First-principles data

crystal  space group  method  result
V2O3(SeO4)2  C2/c  DFT-r2SCAN  depth of the self-trapped electron's level 1.20 eV; electron self-trapping energy 0.49 eV; depth of the level of an electron self-trapped on V 1.20 eV
LuBi<sub>3</sub>O<sub>6</sub>  R-3  DFT-r2SCAN  depth of the self-trapped electron's level 1.94 eV; electron self-trapping energy 0.48 eV